Computed values

At the DFT (PBEsol) level, a (107)-oriented Ca₂Pd₄As₃ surface in I-4m2 shows a surface energy per unit area of 0.94 J/m². According to hybrid DFT (HSE06), rubidium stannate (Rb₂SnO₃) in Cmcm has a magnetic moment of 0.00 μB per atom. According to r2SCAN+U, a (010)-oriented olivine manganic phosphate surface (on: cation) has an E_ad of NH₃ on a metal(loid) cation of -1.25 eV. At the DFT (r2SCAN) level, Ca4Cu3Al in Pmm2 shows an average volume per atom of 24.9 Å³ per atom.